First-principles data

Within PET-MAD-S 1.6+D3(BJ) (machine-learned potential), Al$_{3}$In$_{3}$Ga$_{2}$P$_{2}$As$_{6}$ (Cm, monoclinic) is found to have a Hill-averaged shear modulus G$_{H}$ of 35.24 GPa, an E$_{Hill}$ of 89.87 GPa, a highest zone-center phonon frequency of the computed cell of 416.1 1/cm, an E$_{mix}$ (ref. In$_{3}$GaPAs$_{3}$ and Al$_{3}$GaPAs$_{3}$, both P3m1) of 4.241 meV atom⁻¹, a Poisson's ratio from the Hill-averaged bulk and shear moduli of 0.275 and a calculated Vickers hardness (empirical relation) of 5.321 GPa.

Within LC-ωPBE, Cd$_{5}$HgS$_{4}$Te$_{2}$ (P1, triclinic) is found to have a theoretical largest eigenvalue gap in the neighborhood of the Fermi level of 5.627 eV and a theoretical occupied-unoccupied gap of 5.627 eV.

Within DFT (PBEsol), Zn$_{2}$HfO$_{4}$ (Pbam, orthorhombic) is found to have a lowest optical-branch frequency at the BZ center (negative for an imaginary mode) of 45.00 1/cm, a relative permittivity ε$_{r}$ (electronic contribution, averaged over directions) of 4.643, a lowest photon energy hν with α ≥ 10 μm⁻¹ of 4.141 eV, a reflectivity at 589 nm of 15.09 %, a refractive index at 589 nm of 2.270 and an absorption index k at 589 nm of 0.000.

Within optB88-vdW, a (001) film of CsAgCl2 (about 11 Å thick) is found to have a CBM depth below vacuum of 2.90 eV.

The (1 0 0) surface of BaMg$_{5}$Ga$_{2}$ (Immm, orthorhombic) (11.2 Å thick film) was studied in DFT (PBEsol), where its specific surface energy equals 0.84 J/m^2.

The point defect Mo$_{Se}^{0}$ (next to 2 Mo and 1 Pt) in a sheet of PtVMoSe$_{6}$ (27-atom cell, μ$_{i}$ = μ$_{i}$(pure element)) was studied in PET-MAD-S 1.6 (machine-learned potential), where its energy of formation equals 3.44 eV.

The (0 0 1) surface of MgNiO$_{3}$ (Pnma, orthorhombic) (4.9 Å thick film) was studied in DFT (PBEsol), where its ionization energy equals 5.99 eV.

Nb$_{3}$W$_{2}$Mo (P4/mmm, tetragonal) was studied in DFT (r2SCAN), where its density of states within about 0.4 eV of the Fermi energy equals 0.709 states/eV per atom.

The point defect B$_{i}^{0}$ in Sr$_{2}$MnFeO$_{6}$ (P4/mmm, tetragonal) (supercell size: 40 atoms) was studied in hybrid DFT (HSE06), where its density of states within about 0.4 eV of the Fermi energy equals 0.042 states/eV per atom, its spin polarisation in the vicinity of the Fermi level equals 100 %, its total spin moment per cell equals 31 μ_B and its maximum local spin moment equals 3.893 μ_B.

Within DFT (r2SCAN), the (1 0 0) surface of Y$_{3}$Fe$_{2}$B$_{2}$N$_{3}$ (I4/mmm, tetragonal) (3.4 Å thick film) (remark: doubtful: it includes the strain energy of another functional's geometry) is found to have a specific surface energy of 2.08 J/m^2.

Within EAM (force field), Mg3Zr4 (P63/m) (remark: without LO-TO splitting) is found to have a highest optical phonon frequency at Γ of 305 1/cm.

Within hybrid DFT (HSE06), the point defect Zn$_{Ag}$ in MgAg$_{2}$SnS$_{4}$ (P$\bar{4}$2m, tetragonal) (1/8 substitution) is found to have a theoretical largest eigenvalue gap in the neighborhood of the Fermi level of 1.357 eV and a theoretical occupied-unoccupied gap of 0.000 eV.